Simulation summary

BaRh(BO3)2 [R-3] by HSE -> magnitude of the largest Rh magnetic moment within atomic spheres 0.56 μ_B
Ag2PbIrCl8 [P2/m] by HSE -> magnitude of the largest Ir magnetic moment within atomic spheres 0.25 μ_B, magnitude of the largest Ag magnetic moment within atomic spheres 0.11 μ_B, magnitude of the largest Cl magnetic moment within atomic spheres 0.10 μ_B
PdTcO5 [P1] by HSE -> magnitude of the largest O magnetic moment within atomic spheres 0.57 μ_B
Ni3Mn2Nb(PO4)6 [P1] by HSE -> magnitude of the largest Mn magnetic moment within atomic spheres 3.53 μ_B, magnitude of the largest Ni magnetic moment within atomic spheres 1.72 μ_B, magnitude of the largest O magnetic moment within atomic spheres 0.14 μ_B
LiFeAs2O7 [C2] by HSE -> magnitude of the largest Fe magnetic moment within atomic spheres 4.05 μ_B [experimental value: ordered moment = 4.28 μB (for Fe, incommensurate spiral structure, neutron powder diffraction)]
CsPtO3 [P63/mmc] by HSE -> magnitude of the largest Pt magnetic moment within atomic spheres 0.28 μ_B, magnitude of the largest O magnetic moment within atomic spheres 0.26 μ_B
SrNi2V2O8 [I41cd] by HSE -> magnitude of the largest Ni magnetic moment within atomic spheres 1.70 μ_B
nickel pyroarsenate [P1] by HSE -> magnitude of the largest Ni magnetic moment within atomic spheres 1.74 μ_B
NaPtF6 [P312] by HSE -> magnitude of the largest Pt magnetic moment within atomic spheres 0.45 μ_B
SnV2(P2O7)2 [P1] by HSE -> magnitude of the largest V magnetic moment within atomic spheres 1.54 μ_B
NaVO(AsO4) [P21/c] by HSE -> magnitude of the largest V magnetic moment within atomic spheres 0.73 μ_B
RbK2CuF8 [P2/m] by HSE -> magnitude of the largest Cu magnetic moment within atomic spheres 0.52 μ_B, magnitude of the largest F magnetic moment within atomic spheres 0.48 μ_B